We ran rev-vdW-DF2 on Cu2CdPbSe4 (P4mm, No. 99) and found that its density of states within about 0.2 eV of the Fermi level is 0.444 states/eV per atom.
We ran LDA on SnCd4S4Se (I-4m2, No. 119) and found that its electron effective mass is 0.17 electron masses.